DFT results

Compound & Symmetry & Case & Theory & Remark & Result \\
\hline
polar orthorhombic (Pca21) HfO2 with Gd on 12.5% of the cation sites and compensating vacancies on 3.12% of the O sites & - & (001) film at 0% biaxial strain, one quasi-random Hf28Gd4O62 cell, uniform polarization reversal with the polar and spacer layers swapping roles & HSE06 on r2SCAN+rVV10 geometries & 4f levels left out & calculated band-gap energy (at the transition state) 5.52 eV \\
TiAlN2 & I41/amd & I trapped at a vacancy of N, I next to 3 Al and 3 Ti and 10 N, including the vacancy's formation, I taken from HI with release of H2, removed N referred to the pure element & r2SCAN & not checked against measurements; the small cell strains the trapped impurity, raising its energy & energy of solution ΔE$_{sol}$ (ZPE not included) 12.93 eV; ZPE-corrected solution energy 12.97 eV \\
Pd 2-atom cluster supported on TiN(111) with a complete O layer occupying the next layer of N sites & - & lowest flat-lying form & r2SCAN+rVV10 & an idealized termination & shortest Pd-Pd bond length in the cluster 2.70 angstrom; shortest interatomic distance to O in the surface 2.14 angstrom; net Bader charge of the cluster 0.58 e; sum of the Hirshfeld spin moments of the cluster atoms 0.0 Bohr magnetons; E$_{adh}$, frozen free-cluster reference (positive = bound) 2.57 eV \\
amorphous SiOCN with 11% H (modelled as Si40O40N18C10H14) & - & reaction Si-C + H2S → Si-SH + H-C of one molecule with one Si-C bond, at one 1.98 Å bond picked for a low transition state and for a low product, with the attacked Si bonded to 2 O, 1 N and 1 C, and the leaving C to 2 H and 2 Si at angles of 97°, 109° and 140° to the bond & rev-vdW-DF2 on r2SCAN+rVV10 geometries & the same calculation in r2SCAN+rVV10 missed its lab check on reaction energies; the glass is a bond-switching model; includes a lasting rearrangement of the glass & E(product) − E(empty glass) − E(free molecule) -2.02 eV \\
As dangling bond (backed by two Ga and one As) with O in place of the As near the interface of Al2O3 on As-terminated GaAs(001) & - & 1.2 Å into the GaAs from interface 2, the lower As-terminated (001) face of GaAs against Al2O3 & HSE06 & one site in one model & net magnetic moment (spin only) in charge state 0 0.00 Bohr magnetons; nearest-neighbor distance of the O atom, to Al, charge state 0 1.704 angstrom; IAO-based partial atomic charge on O at total charge 0 -0.89 e \\
4-cation-layer CeO$_2$(100) slab (fluorite, Fm-3m) in vacuum & - & bare & r2SCAN+rVV10 & not checked against measurements & average bond distance in metal layer 1 counting inward from the surface (mean of top and bottom) 2.239 angstrom; average bond distance in metal layer 2 counting inward from the surface (mean of top and bottom) 2.327 angstrom \\
polar orthorhombic (Pca21) HfO2 with Sr on 3.12% of the cation sites and Mo on 3.12% of the cation sites & - & stress-free, one quasi-random Hf30SrMoO64 cell, uniform polarization reversal with the polar and spacer layers swapping roles & HSE06 on r2SCAN+rVV10 geometries & another path to the same state is lower & calculated band-gap energy (at the transition state) 3.58 eV \\
ZrO$_2$ with the monoclinic P21/c structure and dual cation substitution by Ca (6.25%) and Ta (12.5%) & - & stress-free, one quasi-random Zr26Ta4Ca2O64 cell & r2SCAN+rVV10 & - & average low-frequency dielectric constant at constant strain 20.3; lowest principal clamped static permittivity ε^S 16.4; intermediate principal static dielectric constant (strain-clamped) 21.4; highest principal static k value at fixed strain 23.2 \\
monoclinic hafnium(IV) oxide & #14 & O vacancy defect adjacent to C substituting for O, on the O site with 4 Hf neighbours at a mean 2.20 Å and the O site with 4 Hf neighbours at a mean 2.20 Å, net spin 1 μB at charge -1 and 0 μB at charge -2, in a metastable form at charge -1 & r2SCAN & the host also self-traps holes; such barriers missed their lab check, and real ones can be far lower & ΔE$_b$ for hole capture, q = -2 (classical, from potential energy curves along the configuration coordinate) 2.49 eV; Marcus barrier height for hole trapping at the defect with charge -2 2.36 eV \\
tantalum disilicide (TaSi$_2$) & #180 & one P atom captured by the Ta monovacancy, P next to 7 Si and 2 Ta & r2SCAN & rough, from a coarse k-mesh & V$_{rel}$ 2.4 Å3 \\
amorphous 2:1:3 indium-gallium-zinc oxide & - & O atom (of a hydroxyl; neighbours Zn at 2.01 Å (which has 4 O), Ga at 2.19 Å (5 O), In at 2.21 Å (6 O); H at 0.980 Å; 0.98 Å from the defect) at interstitial H (charge +1; as a hydroxyl; nearest metals Zn at 2.3 Å, In at 2.3 Å, Zn at 2.4 Å, Ga at 2.7 Å and Zn at 3.0 Å) & LAK with a full core hole on r2SCAN geometries & such values missed their lab check; a learned potential made the glass & change in oxygen K-edge X-ray absorption onset energy from that of the same atom without the defect 1.66 eV; change in oxygen K-edge X-ray absorption centroid energy from that of the same atom without the defect 1.01 eV \\
SnF4(001) & - & reaction Sn(en)* + 4 F* → Sn vacancy + SnF4(en)(g) (en = ethylenediamine) at a top Sn atom (originally bonded to 6 F), 1.65 nm² cell & RPBE//r2SCAN+rVV10 & not checked against measurements & energy cost of releasing the etch product from the surface into the gas phase 1.61 eV \\
magnesium monoxide (MgO) & - & Ti substituting for Mg adjacent to Li substituting for Mg, charge 0, spin 1/2, about Cs symmetry, nucleus: Ti with 6 O at 1.97 to 2.13 Å, part of the defect and with the most spin & PBEsol on HSE06 geometries & transition-metal guests' couplings missed their lab check; much of the isotropic part may be the PAW potential's error; the orbital term is left out, and may be large & isotropic HFCC of titanium-47 35.1 MHz \\
reaction Ru(EtCp)(dmpd)* → Ru(cyclo[C(CH2CH3)CCHCHCH])(dmpd)* + H* on Ru(10-15) precovered with 1.2 dmpd per nm² & - & 1.69 nm² cell, dmpd: 2,4-dimethylpentadienyl & harmonic transition-state theory on rev-vdW-DF2 & this method missed its lab check on clean surfaces' barriers; may be too fast, as any rise to the separated fragments isn't counted & 200 °C forward rate constant, log10(k/s⁻¹) 11.6; 300 °C forward rate constant, log10(k/s⁻¹) 11.8; 400 °C forward rate constant, log10(k/s⁻¹) 12.0; log₁₀ of the reaction probability per gas-surface collision at 300 °C, without blocking by the layer 0.0 \\
the first transition state in the aqueous cleavage of the Ti-O bond of Ti(OH)3-OTi(OH)3 (a cluster model of TiO2) by F⁻ & - & 4 further explicit waters, etchant at 1 mol/L, a path on which the metal first binds the new group; at this point: Ti-F forms & ωB97M-V/SMD//B3LYP-D4 & - & WBI(Ti–O_leaving) 1.07; charge of the central Ti in Knizia's intrinsic atomic orbital scheme 1.48 e; intrinsic atomic orbital (IAO) charge of the departing oxygen -0.76 e; forming-bond Ti–F Wiberg index 0.08 \\
bare W(110) & - & C atom (in C5H5Co; bonded to H, 2 C and Co; one of 5 alike) of the adsorbed product of the step Co(C5H5)(CO)* → Co(C5H5)* + CO* (earlier: CoCp(CO)2 dissociates at its bond to CO), coverage 0.88 per nm² & RPBE ΔSCF on r2SCAN+rVV10 geometries & not checked against measurements; the product may have lower forms & core-level C 1s binding-energy shift (relative to C bonded to H, 2 C and Co in gaseous CoCp(CO)2, after adding the adsorbate-free surface's work function) -1.90 eV \\
interstitial O near the interface of amorphous HfO2 on amorphous In2O3 & - & 1.1 Å into the amorphous In2O3 from interface 2, bonded to 2 In + 1 O at charge +2, bonded to 1 Hf + 3 In at charge -2 & r2SCAN & one site in one model; includes a wider rearrangement of the stack; the defect moves or rebonds away from this site; not converged with the cell's size; the same calculation in HSE06 missed its lab check & effective correlation energy U_eff at charge state -1 -0.70 eV \\
amorphous In-Zn oxide (In:Zn = 2:1) & - & In atom (bonded to 6 O; 3.49 Å from the defect) at interstitial H (charge -1; as a hydroxyl; nearest metals Zn at 2.2 Å, In at 2.3 Å, In at 2.4 Å, In at 2.6 Å and Zn at 2.7 Å) & r2SCAN & not checked against measurements; a learned potential made the glass; it may ionize in a larger cell; metals trap two of the electrons, and in HSE06 such forms are almost never as stable as charge +1; includes a lasting rearrangement of the glass; without the cell's charged background, about 0.2 eV higher per unit of positive charge; with the core hole its sign may differ & initial-state ΔBE(In 1s) vs. the In mean in the defect-free film -0.36 eV; initial-state ΔBE(In 1s) vs. the same atom without the defect 0.04 eV \\
elemental silicon (Si) & - & Si self-interstitial adjacent to a substitutional Ge dopant, net spin 0 μB at charge +2 and 1 μB at charge +1 & DD-r2SCAN & one charge is never the lowest (negative U); other motions may carry the capture; the carrier changes its orbital on the way; such barriers missed their lab check, and real ones can be far lower & Marcus barrier for electron capture in charge state +2 0.04 eV \\
β-Si3N4(0001) with 6.0 OH and 6.0 NH per nm² & - & Cl atom (bonded to Ta; accepting 2 H bonds from O; one of 5 alike) of intact adsorbed TaCl5, coverage 0.67 per nm² & HSE06 ΔSCF on r2SCAN+rVV10 geometries & its lab check passed, but had no case like this; the surface is metastable, as it has a lower form; a bond of the surface opens & Cl 2p3/2 core-level binding energy (CLBE, from the surface's pre-adsorption vacuum level, aligned to one measured peak) 204.17 eV \\
niobium disilicide (NbSi$_2$) & #180 & Ge substituting for Si, rich limits set by the pure elements or spontaneous vacancies, ignoring other compounds & PBEsol on r2SCAN geometries & not checked against measurements & solution energy of Ge under Nb-rich conditions, relative to bulk Ge -0.57 eV; solution energy of Ge under Si-rich conditions, relative to bulk Ge 0.42 eV \\
a single Re adatom on Rh(110) & - & - & PBEsol & - & nearest-neighbor Rh distance at the saddle point of the minimum-barrier hop 2.31 angstrom; perpendicular height at the transition state for the most favourable hop, referenced to the clean surface's highest atom 0.76 angstrom; net Bader charge at the saddle point of the lowest-energy hopping path 0.39 e; absolute Hirshfeld spin moment of the adatom at the saddle point of the easiest hop 0.00 Bohr magnetons \\
zinc-blende GaAs & F-43m & Ga on As's site next to O on As's site, charge -1 & r2SCAN & - & Bader atomic charge at a single Ga site (distance to defect centre: 1.8 Å) 0.39 e; Bader atomic charge at a single Ga site (distance to defect centre: 2.2 Å) -0.06 e; mean QTAIM charge q(Ga) of 2 atoms 2.8 Å from the centre of the defect 0.90 e; mean QTAIM charge q(Ga) of 2 atoms 3.2 Å from the centre of the defect 0.45 e; Bader atomic charge at a single Ga site (distance to defect centre: 3.9 Å) 0.91 e; mean QTAIM charge q(As) of 2 atoms 4.3 Å from the centre of the defect -0.67 e \\
Ag(111) slab, initially bare, with N surface coverage of 13.9 atoms per square nanometre & - & removal of one surface atom as Ag(g), 0.86 nm² cell & RPBE//r2SCAN+rVV10 & not checked against measurements; a rebuilt layer, which a real surface needn't reach; an upper bound; the slab may be too thin & minimum removal energy over the sites sampled, any ligands coming from the surface 2.53 eV \\